Simulation summary

When tetragonal Rh₂In₂Sn (P4/mbm) is calculated with DFT-HSE06, the DOS near E_F (about ±0.4 eV) is 0.325 states/eV per atom.
When orthorhombic MoW₂Pt₆Cu₃ (Cmmm) is calculated with DFT-PBEsol, the compression modulus is 256 GPa.
We ran DFT (LDA) on the (112̄0) surface plane of hexagonal SrPtSb (P6̄m2) (4.5 Å film) (remark: doubtful) and found that its DOS near E_F (about ±0.2 eV) is 0.832 states/eV per atom.
We ran DFT-PBEsol on the (100) surface plane of tetragonal V₈Mo (I4/mmm) (17.9 Å film) and found that its DOS near E_F (about ±0.2 eV) is 1.308 states/eV per atom.
We ran SevenNet-l3i5 (machine-learned potential) on a N atom occupying an O lattice site (site 5 of 8) in monoclinic Hf₂SnGeO₈ (Pm) (1 in 16) and found that its substitution energy E_sub is 5.3 eV.
When monoclinic K₂HgTe₂ (C2/m) is calculated with PBEsol+D3(BJ) (remark: doubtful: it includes the strain energy of another functional's geometry), the ΔH_f is -0.6 eV per atom.
When the neutral Mo self-interstitial in monoclinic K₂MoO₂S₂ (C2/c) (28-atom cell) is calculated with DFT-r2SCAN, the total magnetic moment per cell is 2 Bohr magnetons and the maximum local spin moment is 1.676 Bohr magnetons.
When monoclinic MgMn₂Cl₆ (C2/m) is calculated with HISS (remark: not the ground state), the maximum local spin moment is 4.643 Bohr magnetons.
We ran DFT-r2SCAN on tetragonal Hf₈Sn (I4/mmm) (remark: doubtful: it includes the strain energy of another functional's geometry) and found that its ΔH_f is -0.1 eV per atom.
When KScTi2O6 (C2/c) is calculated with DFT-r2SCAN, the mean atomic volume is 16 Å³ per atom.
When a neutral Rb monovacancy (16-fold site) in monoclinic Rb₄Au₂O (C2/m) (35-atom cell) is calculated with optB88-vdW, the total magnetic moment per cell is 0.981 Bohr magnetons and the maximum local spin moment is 0.174 Bohr magnetons.
We ran TASK on the (110) surface plane of tetragonal BeSiSb₂ (I4̄2d) (6.1 Å film) and found that its calculated bandgap is 0.0 eV.
We ran optB88-vdW on a Ti atom occupying a Mn lattice site (6-fold site) in tetragonal Mn₅NiS₈ (I4̄m2) (1 in 10) (remark: doubtful: it includes the strain energy of another functional's geometry) and found that its substitution energy E_sub is -2.0 eV.
When a neutral O vacancy in CaCu7O12 (Im-3) (40-atom cell, from the pure elements) is calculated with MACE-MPA-0 (machine-learned potential), the energy of formation is 0.7 eV.
When the (100) surface plane of orthorhombic ScAu₃ (Pmmn) (7.2 Å film) is calculated with DFT-HSE06 (remark: doubtful), the electron work function is 4.4 eV.
We ran DFT-r2SCAN on rhombohedral Co₆Pd (R3̄m) and found that its ΔH_f is 0.0 eV per atom.
We ran DFT-r2SCAN on a neutral Si monovacancy (site 5 of 5) in monoclinic Ge₈Si₅C₃ (Cm) (48-atom cell, from the pure elements) and found that its energy of formation is 2.4 eV.
We ran DFT-r2SCAN on the (001) surface of VPd (P4/nmm) (17.8 Å film) and found that its electron work function is 4.8 eV.
When a Sn atom occupying an In lattice site in tetragonal InPO₄ (I4₁/amd) (1 in 6) is calculated with DFT-r2SCAN (remark: doubtful: the moment doesn't fit the electron count, so bands are partly filled on this k-mesh), the calculated largest energy gap near the Fermi level is 2.196 eV and the calculated energy gap between occupied and unoccupied states is 0.000 eV. In experiments on undoped InPO4 (orthorhombic, Cmcm), the band gap is 4.5 eV.
When a neutral vanadium-on-Ta antisite defect (site 1 of 2) in trigonal VTa₄NbC₆ (P3̄m1) (48-atom cell) is calculated with rev-vdW-DF2, the DOS near E_F (about ±0.4 eV) is 0.363 states/eV per atom.
When Ge substituting for As in Pd4Cu3As (I4/mmm) (1 in 4) is calculated with PET-OMat-S (machine-learned potential), the substitution energy E_sub is -0.6 eV.
We ran PET-OMAD-S (machine-learned potential) on the (100) surface plane of tetragonal AgCuIn₂Se₄ (I4̄2m) (8.9 Å film) and found that its surface formation energy is 0.8 J m⁻².
When the (001) surface plane of tetragonal YNi₄P₂ (P4₂/mnm) (3.6 Å film) is calculated with MVS, the DOS near E_F (about ±0.2 eV) is 0.871 states/eV per atom.
When Cd substituting for Sc in Sc2In2GaN5 (Immm) (1 in 6) is calculated with AK13, the total magnetic moment per cell is 0.959 Bohr magnetons and the maximum local spin moment is 0.127 Bohr magnetons.